- Si dangling bond with mixed back-bonding (two C, one N) near nitrided-SiO$_{2}$-covered 4H-SiC(11$\bar{2}$0), 0.6 Å into the 4H-SiC from interface 1, total charge +1, reaction: among the atoms of Si-H, a step that forms C-H: HSE06 (remark: one path at one site in one model; a more direct path may be much lower; this method missed its lab check) energy of the transition state relative to the neutral passivated site alone and a hole at the valence edge of 4H-SiC 2.15 eV